According to r²SCAN, W3Pt (space group Pm-3m) (on the lattice of Fe3Pt) has a calculated band gap of 0.00 eV.
According to Stillinger-Weber (force field), Hg5S4Se (space group I-4m2) has a shear modulus (Hill average) of 22.94 GPa, a Young's modulus (Hill average) of 61.53 GPa, an elastic constant C11 of 98.28 GPa, an elastic constant C12 of 42.62 GPa, an elastic constant C13 of 53.14 GPa and an elastic constant C33 of 87.38 GPa.